Simulation summary

When Mg16S3Se12Te [P63/mmc, no. 194] (ion: Mg, by: vacancy, directions: 1) is calculated with a search for hops corrected in HSE06 (with a learned potential, which alone relaxed some or all structures), the activation energy for magnesium migration by the vacancy mechanism along the most favourable path, calculated with HSE06 is 0.12 eV. We ran a search for hops corrected in HSE06 (with a learned potential, which alone relaxed some or all structures) on Mg3SSe2 [P63/mmc, no. 194] (ion: Mg, by: vacancy, directions: 1) and found that its activation energy for magnesium migration by the vacancy mechanism along the most favourable path, calculated with HSE06 is 0.20 eV.